Calculated properties

When TaSn2 [Fddd, #70] (r2SCAN-optimized geometry with lattice parameters a < b < c) is calculated with LAK, the product ρλ of resistivity and mean free path (constant mean free path, along a) is 19.2 ×10⁻¹⁶ Ω m², the product ρλ of resistivity and mean free path (constant mean free path, along b) is 15.3 ×10⁻¹⁶ Ω m², the product ρλ of resistivity and mean free path (constant mean free path, along c) is 23.8 ×10⁻¹⁶ Ω m² and the product ρλ of resistivity and mean free path (constant mean free path, from the conductivity's mean over directions) is 18.8 ×10⁻¹⁶ Ω m². We ran HSE on RbTe6 [C2/c, #15] (DFT-r2SCAN optimised structure, b0 < a0 < c0) (remark: without dispersion, so weakly bound layers or chains may lie too far apart) and found that its product ρλ of resistivity and mean free path (constant mean free path, from the conductivity's mean over directions) is 40.7 ×10⁻¹⁶ Ω m². We ran r²SCAN on La3ZrSb5 [P63/mcm, #193] (at the r2SCAN equilibrium geometry) (remark: without dispersion, so weakly bound layers or chains may lie too far apart) and found that its product ρλ of resistivity and mean free path (constant mean free path, along a) is 62.9 ×10⁻¹⁶ Ω m², its product ρλ of resistivity and mean free path (constant mean free path, along c) is 19.3 ×10⁻¹⁶ Ω m² and its product ρλ of resistivity and mean free path (constant mean free path, from the conductivity's mean over directions) is 35.9 ×10⁻¹⁶ Ω m². We ran r²SCAN on SrZn5 [Pnma, #62] (r2SCAN-relaxed structure, b < c < a) and found that its product ρλ of resistivity and mean free path (constant mean free path, along a) is 19.9 ×10⁻¹⁶ Ω m², its product ρλ of resistivity and mean free path (constant mean free path, along b) is 19.5 ×10⁻¹⁶ Ω m², its product ρλ of resistivity and mean free path (constant mean free path, along c) is 19.6 ×10⁻¹⁶ Ω m² and its product ρλ of resistivity and mean free path (constant mean free path, from the conductivity's mean over directions) is 19.7 ×10⁻¹⁶ Ω m².